Computed values

CoNi2Si6 (space group Immm), neutral Ni vacancy, 36-atom cell, from the pure elements; GGA-PBEsol; defect formation energy 2.66 eV
ordered Sn₀.₁₂₅Ge₀.₈₇₅ (space group P3m1, No. 156), neutral Ge monovacancy (site 6 of 7), supercell size: 32 atoms, chemical potential limit: Sn-rich; GGA-PBEsol (remark: doubtful); defect formation energy 2.27 eV
CuGaAl4O8 (space group F-43m), neutral O vacancy (next to 3 Al and 1 Ga), 28-atom cell, from the pure elements; vdW-DF-cx (remark: doubtful: it includes the strain energy of another functional's geometry); defect formation energy 5.62 eV
TaNbMoSi₆ (space group P2, No. 3), neutral Nb monovacancy, 36-atom cell, μ_i = μ_i(pure element); r2SCAN meta-GGA (remark: doubtful: it includes the strain energy of another functional's geometry); defect formation energy 3.69 eV
LaAlO₃ (space group I4/mcm, No. 140), neutral La monovacancy, 40-atom cell, μ_i = μ_i(pure element); MACE-MPA-0+D3(BJ) (machine-learned potential); defect formation energy 12.20 eV
Hf4SeS3Te4, neutral Te vacancy (site 2 of 2) in a sheet, 36-atom cell, from the pure elements; GGA-PBEsol; defect formation energy 2.21 eV
InGa₅P₂As₄ (space group P3m1, No. 156), neutral Ga monovacancy (site 3 of 5), 36-atom cell, μ_i = μ_i(pure element); PET-OMat-S (machine-learned potential); defect formation energy 1.45 eV
AlSb (space group F4̄3m, No. 216), neutral Sb monovacancy, supercell size: 54 atoms, chemical potential limit: Sb-rich; r2SCAN meta-GGA (remark: doubtful: it includes the strain energy of another functional's geometry); defect formation energy 3.91 eV
Zr2Nb3CN4 (space group Cm), neutral Nb-on-Zr antisite (next to 6 N), 30-atom cell, from the pure elements; GGA-PBEsol; defect formation energy 1.59 eV
In₃As₂Sb (space group I4̄m2, No. 119), neutral As monovacancy, 30-atom cell, μ_i = μ_i(pure element); GGA-PBEsol (remark: doubtful); defect formation energy 2.39 eV
ordered CuIn₀.₅Ga₀.₅O₂ (space group Pmma, No. 51), neutral Ga monovacancy, 32-atom cell, μ_i = μ_i(pure element); GGA-PBE; defect formation energy 6.16 eV
GeS (space group R3m), neutral Cu interstitial, 32-atom cell, S-rich; optB88-vdW (remark: doubtful: it includes the strain energy of another functional's geometry); defect formation energy 2.37 eV
Ba₂TiSnO₆ (space group Amm2, No. 38), neutral Ba monovacancy, 30-atom cell, μ_i = μ_i(pure element); rSCAN (remark: doubtful: it includes the strain energy of another functional's geometry); defect formation energy 9.80 eV
fcc Cu, neutral N in an interstitial position, 27-atom cell, μ_i = μ_i(pure element); GGA-PBEsol; defect formation energy 1.89 eV
BiCl (space group C2/m), neutral Cl vacancy (site 2 of 2), 24-atom cell, Cl-rich; r2SCAN+D3(BJ) (remark: doubtful); defect formation energy 2.67 eV
ordered K₀.₅Rb₀.₅Au (space group Fm3̄m, No. 225), neutral Au monovacancy, 32-atom cell, μ_i = μ_i(pure element); r2SCAN meta-GGA (remark: doubtful); defect formation energy 0.10 eV
SrGa₂H₂ (space group P3̄m1, No. 164), neutral Sr monovacancy, 40-atom cell, μ_i = μ_i(pure element); MACE-MPA-0 (machine-learned potential); defect formation energy 2.76 eV
MgZn₅Se₃Te₃ (space group P3m1, No. 156), neutral native Se interstitial, 36-atom cell, μ_i = μ_i(pure element); PET-OMat-S (machine-learned potential); defect formation energy 0.91 eV
Ge3Si3N8 (space group R-3m), neutral Ge-on-Si antisite, 28-atom cell, from the pure elements; DFT-LDA; defect formation energy 2.78 eV
PbAl₂S₄ (space group Cccm, No. 66), neutral S monovacancy (site 2 of 2), 28-atom cell, μ_i = μ_i(pure element); GGA-PBE (remark: doubtful: it includes the strain energy of another functional's geometry); defect formation energy 3.17 eV
MnMoO₄ (space group P2/c, No. 13), neutral Li in an interstitial position, 24-atom cell, μ_i = μ_i(pure element); DFT-LDA (remark: not the ground state); defect formation energy -1.87 eV
SnSi4C5 (space group R3m), neutral C vacancy (site 4 of 5), 30-atom cell, from the pure elements; r2SCAN meta-GGA; defect formation energy 0.42 eV
ordered Sn₀.₀₆₂₅Ge₀.₀₆₂₅Si₀.₈₇₅ (space group P4̄2m, No. 111), neutral Si monovacancy (site 3 of 5), 32-atom cell, μ_i = μ_i(pure element); DFT-LDA; defect formation energy 3.11 eV
zinc-blende Sn₀.₅Ge₀.₅, neutral Sn-on-Ge antisite defect, supercell size: 32 atoms, chemical potential limit: Sn-rich; GGA-PBE; defect formation energy 0.14 eV
ordered PbS₀.₂₅Se₀.₂₅Te₀.₅ (space group Pmm2, No. 25), neutral Pb monovacancy (site 3 of 4), 32-atom cell, μ_i = μ_i(pure element); GGA-PBEsol; defect formation energy 2.11 eV
GeSi₅ (space group P2/m, No. 10), neutral H in an interstitial position, supercell size: 24 atoms, chemical potential limit: Si-rich; GGA-PBEsol (remark: doubtful: it includes the strain energy of another functional's geometry); defect formation energy 1.21 eV
ordered CdS₀.₈₇₅Se₀.₁₂₅ (space group Cmmm, No. 65), neutral S monovacancy (site 2 of 3), 32-atom cell, μ_i = μ_i(pure element); GGA-PBEsol; defect formation energy 2.05 eV
ordered PbGe₂.₅Si₂.₅ (space group P3m1, No. 156), neutral H in an interstitial position, 36-atom cell, μ_i = μ_i(pure element); GGA-PBEsol; defect formation energy 0.73 eV
half-Heusler YPtBi, neutral Bi monovacancy, 24-atom cell, μ_i = μ_i(pure element); r2SCAN meta-GGA; defect formation energy 3.34 eV
Hf₅ZrN₆ (space group P2/m, No. 10), neutral native N interstitial, 24-atom cell, μ_i = μ_i(pure element); DFT-LDA (remark: doubtful: it includes the strain energy of another functional's geometry); defect formation energy 2.11 eV
ordered Zr₀.₇₅Ti₀.₂₅N (space group Pm3̄m, No. 221), neutral Zr monovacancy, 32-atom cell, μ_i = μ_i(pure element); PET-OMAD-S (machine-learned potential); defect formation energy 3.93 eV
V₆GaGe (space group Pm3̄, No. 200), neutral Ge monovacancy, 32-atom cell, μ_i = μ_i(pure element); MACE-MPA-0 (machine-learned potential); defect formation energy 4.07 eV